compound & case & theory & remark & result \\
\hline
a shorted capacitor of polar (Pca21) Hf0.5Zr0.5O2 (001) between Cu(001) electrodes & 8 cation planes thick, ordered alloy, fcc Cu strained to fit the film, abrupt single-domain model, polarization counted from cubic fluorite & RPBE on r²SCAN+rVV10 geometries & the same calculation in HSE06 missed its lab check & E$_C$ − E$_F$ at the interface that the polarisation points away from 1.58 eV; conduction-band offset from the electrode Fermi level (P toward the interface) 1.92 eV; Φ$_p$ (P pointing away from the interface) 2.57 eV; E$_F$ − E$_V$ at the interface that the polarisation points towards 2.23 eV \\
tetragonal P42/nmc HfO$_2$ (100) film sandwiched between Ru(0001) electrodes under short-circuit conditions & 8 cation planes thick, clamped to the polar phase's lattice, pseudocubic indices, fourfold axis in the plane along the polar phase's long axis, hcp Ru strained to fit the film, abrupt single-domain model & TASK on r²SCAN+rVV10 geometries & the same calculation in HSE06 missed its lab check; the electrode is strained by up to 6.4%; the film's middle turned polar & (φ$_n$,top + φ$_n$,bottom)/2 2.80 eV; mean Schottky barrier for holes at the two interfaces 3.00 eV \\
short-circuited Cu(111)/ZrO$_2$(001)/Cu(111) capacitor with a polar Pca2_1 film & 8 cation layers, mismatch taken up by straining the fcc Cu, abrupt interfaces, no domain walls, P = 0 taken at cubic fluorite & PBEsol on r²SCAN+rVV10 geometries & the same calculation in HSE06 missed its lab check & conduction-band offset from the electrode Fermi level (P toward the interface) 2.23 eV; E$_F$ − E$_V$ at the interface that the polarisation points towards 1.61 eV \\
short-circuited Pt(111)/wurtzite Al$_{0.67}$Sc$_{0.33}$N(0001)/Pt(111) capacitor & 8 cation planes, zigzag-chain alloy, strained fcc platinum electrodes, atomically sharp interfaces, single domain, Al interlayer substituting the first metal plane of the top electrode, polarization pointing toward the top electrode & PBEsol with a finer k-mesh on r²SCAN+rVV10 geometries & the same calculation in HSE06 missed its lab check; an electrode reconstructed & E$_C$ − E$_F$ at the interface that the polarisation points away from 1.47 eV; conduction-band offset from the electrode Fermi level (P toward the interface) 1.13 eV; Φ$_p$ (P pointing away from the interface) 1.24 eV; E$_F$ − E$_V$ at the interface that the polarisation points towards 1.59 eV \\
short-circuited W(110)/HfO$_2$(001)/W(110) capacitor with a polar Pca2_1 film & 8 cation planes thick, bcc W strained to fit the film, abrupt single-domain model, polarization counted from cubic fluorite, with 1/2 O added and 1/2 H added for each outermost cation at its top interface, polarized away from the top interface & r²SCAN+rVV10 & the same calculation in HSE06 missed its lab check & E$_C$ − E$_F$ at the interface that the polarisation points away from 2.06 eV; conduction-band offset from the electrode Fermi level (P toward the interface) 2.37 eV; Φ$_p$ (P pointing away from the interface) 2.91 eV; E$_F$ − E$_V$ at the interface that the polarisation points towards 2.60 eV \\
wurtzite Ga$_{0.67}$Sc$_{0.33}$N(0001) film sandwiched between Ta-terminated TaC(111) electrodes under short-circuit conditions & ferroelectric: 8 cation layers, single domain, ordering: zigzag minority-cation chains, electrodes: rock-salt TaC strained to the ferroelectric, interfaces: abrupt & PBEsol with a finer k-mesh on r²SCAN+rVV10 geometries & the same calculation in HSE06 missed its lab check; a band edge may be pinned at the Fermi level & E$_C$ − E$_F$ at the interface that the polarisation points away from 1.03 eV; conduction-band offset from the electrode Fermi level (P toward the interface) 0.24 eV; Φ$_p$ (P pointing away from the interface) 1.99 eV; E$_F$ − E$_V$ at the interface that the polarisation points towards 2.78 eV \\
shorted VN/BaTiO$_3$/VN ferroelectric capacitor (tetragonal P4mm film, all layers (001)-oriented) & 16 cation planes thick, ending in TiO2 below and BaO above, rock-salt VN strained to fit the film, abrupt single-domain model, polarized toward the top interface & RPBE on r²SCAN+rVV10 geometries & the same calculation in HSE06 missed its lab check; carriers spilled into the film in r2SCAN+rVV10, so barriers and fields reflect a pinned band edge, not the interface & E$_C$ − E$_F$ at the interface that the polarisation points away from -0.15 eV; conduction-band offset from the electrode Fermi level (P toward the interface) -0.07 eV; Φ$_p$ (P pointing away from the interface) 2.06 eV; E$_F$ − E$_V$ at the interface that the polarisation points towards 1.98 eV \\
a shorted capacitor of polar (Pca21) Hf0.5Zr0.5O2 (111) between Ru(0001) electrodes & 6 cation planes thick, ordered alloy, hcp Ru strained to fit the film, abrupt single-domain model, polarization counted from cubic fluorite, with In in place of all the outermost cations and 1/2 O removed for each outermost cation at its top interface, polarized away from the top interface & LDA on r²SCAN+rVV10 geometries & the same calculation in HSE06 missed its lab check & E$_C$ − E$_F$ at the interface that the polarisation points away from 2.33 eV; conduction-band offset from the electrode Fermi level (P toward the interface) 1.67 eV; Φ$_p$ (P pointing away from the interface) 1.59 eV; E$_F$ − E$_V$ at the interface that the polarisation points towards 2.25 eV \\
short-circuited Hf/wz-Zn$_{0.67}$Mg$_{0.33}$O/Hf heterostructure with all layers (0001)-oriented & t = 8 cation layers, cation-ordered alloy (minority species in zigzag chains), Hf (hcp) strained to lattice-match the film, monodomain state & r²SCAN+rVV10 & the same calculation in HSE06 missed its lab check; an interface reacted; a band edge is near the Fermi level in r2SCAN+rVV10, so carriers may spill into the film & E$_C$ − E$_F$ at the interface that the polarisation points away from -0.47 eV; conduction-band offset from the electrode Fermi level (P toward the interface) -0.26 eV; Φ$_p$ (P pointing away from the interface) 2.61 eV; E$_F$ − E$_V$ at the interface that the polarisation points towards 2.40 eV \\
wurtzite Zn$_{0.67}$Mg$_{0.33}$O(0001) film sandwiched between Al-terminated NiAl(001) electrodes under short-circuit conditions & 8 cation monolayers, ordered supercell with zigzag chains of the less abundant cation, CsCl-type NiAl strained to match the film in-plane, single-domain & RPBE on r²SCAN+rVV10 geometries & the same calculation in HSE06 missed its lab check; an interface reacted; sensitive to the k-mesh; carriers spilled into the film in r2SCAN+rVV10, so barriers and fields reflect a pinned band edge, not the interface & E$_C$ − E$_F$ at the interface that the polarisation points away from -0.57 eV; conduction-band offset from the electrode Fermi level (P toward the interface) -0.22 eV; Φ$_p$ (P pointing away from the interface) 2.40 eV; E$_F$ − E$_V$ at the interface that the polarisation points towards 2.05 eV \\
shorted ferroelectric capacitor of (001)-oriented Hf$_{0.5}$Zr$_{0.5}$O$_2$ (space group Pca2_1) with SrO-terminated SrVO$_3$(001) electrodes & 8 cation planes thick, ordered alloy, cubic perovskite SrVO3 strained to fit the film, abrupt single-domain model, polarization counted from cubic fluorite & HSE06 band edges on the r²SCAN+rVV10 line-up & this method missed its lab check; the electrode is strained by up to 6.8%; sensitive to spin & E$_C$ − E$_F$ at the interface that the polarisation points away from 1.96 eV; conduction-band offset from the electrode Fermi level (P toward the interface) 2.69 eV; Φ$_p$ (P pointing away from the interface) 3.81 eV; E$_F$ − E$_V$ at the interface that the polarisation points towards 3.08 eV \\
short-circuited WSi$_2$(110)/wurtzite ZnO(0001)/WSi$_2$(110) capacitor & thickness of 8 cation monolayers, tetragonal WSi$_2$ clamped to the film in plane, abrupt single-domain approximation & HSE06 band edges on the r²SCAN+rVV10 line-up & this method missed its lab check; the electrode is strained by up to 5.8%; carriers spilled into the film in r2SCAN+rVV10, so barriers and fields reflect a pinned band edge, not the interface & E$_C$ − E$_F$ at the interface that the polarisation points away from -0.42 eV; conduction-band offset from the electrode Fermi level (P toward the interface) 0.75 eV; Φ$_p$ (P pointing away from the interface) 2.97 eV; E$_F$ − E$_V$ at the interface that the polarisation points towards 1.80 eV \\